First-principles data

Q: What does r2SCAN meta-GGA give for ordered LaCuAs0.75P0.25 (space group #44)?
A: The density is 6.990 g/cm³, the mean distance to the nearest neighbour is 2.626 Å, the lattice constant a is 4.117 Å, the lattice constant b is 17.22 Å, the lattice constant c is 7.140 Å and the mean distance from P to its 3 nearest neighbours is 2.326 Å.

Task: estimate the HSE06 hybrid DFT result for Ca3MgTi4O12 (space group #6).
Answer: density 4.024 g/cm³, mean distance to the nearest neighbour 1.964 Å, lattice constant a 5.300 Å, lattice constant b 7.580 Å, lattice constant c 5.425 Å and β of the conventional cell 91.21 °

Q: What does r2SCAN meta-GGA give for NiAuSn8Sb10 (space group Cmmm)?
A: The density is 7.362 g/cm³, the mean distance to the nearest neighbour is 2.895 Å, the lattice constant a is 6.020 Å, the lattice constant b is 30.01 Å, the lattice constant c is 6.050 Å and the mean distance from Au to its 6 nearest neighbours is 2.933 Å.

Task: estimate the GGA-PBEsol result for BaEuTi2O5 (space group #107).
Answer: density 6.505 g/cm³, mean distance to the nearest neighbour 2.117 Å, lattice constant a 5.563 Å, lattice constant c 15.34 Å, mean distance from Ba to its 8 nearest neighbours 2.746 Å and mean distance from Eu to its 8 nearest neighbours 2.674 Å

Task: estimate the GGA-PBEsol result for ScInGaAlO6 (space group #146).
Answer: density 5.666 g/cm³, mean distance to the nearest neighbour 1.945 Å, lattice constant a 5.223 Å, lattice constant c 13.12 Å, mean distance from In to its 3 nearest neighbours 2.070 Å and mean distance from Sc to its 3 nearest neighbours 2.042 Å

Q: What does r2SCAN meta-GGA give for SrCaIrAuIn4 (space group #1)?
A: The density is 8.459 g/cm³, the mean distance to the nearest neighbour is 2.848 Å, the lattice constant a is 5.871 Å, the lattice constant b is 8.631 Å, the lattice constant c is 9.066 Å and the mean distance from Sr to its 13 nearest neighbours is 3.430 Å.

Q: What does r2SCAN meta-GGA give for VAsTe (space group Immm)?
A: The density is 7.041 g/cm³, the mean distance to the nearest neighbour is 2.622 Å and the mean distance from V to its 9 nearest neighbours is 2.777 Å.

Task: estimate the r2SCAN meta-GGA result for Mg4CoRh3Si2 (space group #38).
Answer: density 5.595 g/cm³, mean distance to the nearest neighbour 2.423 Å, lattice constant a 4.276 Å, lattice constant b 8.473 Å, lattice constant c 8.536 Å and mean distance from Co to its 3 nearest neighbours 2.320 Å

Q: What does r²SCAN+rVV10 give for NbPt2Se2STe3 (space group #8)?
A: The density is 7.884 g/cm³, the mean distance to the nearest neighbour is 2.544 Å, the lattice constant a is 18.96 Å, the lattice constant b is 3.731 Å, the lattice constant c is 6.289 Å and the β of the conventional cell is 90.91 °.

Task: estimate the HSE06 hybrid DFT result for SrMg5Se6 (space group #12).
Answer: density 4.285 g/cm³, mean distance to the nearest neighbour 2.691 Å, lattice constant a 6.869 Å, lattice constant b 11.92 Å, lattice constant c 6.858 Å and β of the conventional cell 109.5 °

Q: What does r2SCAN meta-GGA give for ordered Cd0.4Zn0.6Se0.1S0.3Te0.6 (space group #8)?
A: The density is 5.364 g/cm³, the mean distance to the nearest neighbour is 2.551 Å, the lattice constant a is 35.07 Å, the lattice constant b is 4.271 Å, the lattice constant c is 7.388 Å and the β of the conventional cell is 94.07 °.

Q: What does r2SCAN meta-GGA give for Cu3AgNb4O12 (space group #1)?
A: The density is 6.311 g/cm³, the mean distance to the nearest neighbour is 1.937 Å, the lattice constant a is 5.217 Å, the lattice constant b is 5.617 Å, the lattice constant c is 7.765 Å and the mean distance from Cu to its 3 nearest neighbours is 2.008 Å.

Q: What does HSE06 hybrid DFT give for ordered ZnSe0.5Te0.125S0.375 (space group #160)?
A: The density is 4.878 g/cm³, the mean distance to the nearest neighbour is 2.411 Å, the lattice constant a is 7.996 Å, the lattice constant c is 19.60 Å, the mean distance from Te to its 4 nearest neighbours is 2.574 Å and the mean distance from S to its 4 nearest neighbours is 2.391 Å.

Task: estimate the r2SCAN meta-GGA result for Zr8Ir5RhCo2 (space group Cm).
Answer: density 11.14 g/cm³, mean distance to the nearest neighbour 2.619 Å, lattice constant a 10.62 Å, lattice constant b 8.799 Å, lattice constant c 8.019 Å and β of the conventional cell 130.5 °

Task: estimate the r2SCAN meta-GGA result for Hf3ZrTi2Ge3 (space group Amm2).
Answer: density 9.440 g/cm³, mean distance to the nearest neighbour 2.687 Å, lattice constant a 3.712 Å, lattice constant b 12.37 Å, lattice constant c 7.206 Å and mean distance from Ti to its 4 nearest neighbours 2.632 Å

Task: estimate the HSE06 hybrid DFT result for ordered Cs0.5K0.5AcCl4 (space group #74).
Answer: density 3.783 g/cm³, mean distance to the nearest neighbour 3.035 Å, lattice constant a 10.33 Å, lattice constant b 10.46 Å, lattice constant c 14.77 Å and mean distance from K to its 8 nearest neighbours 3.303 Å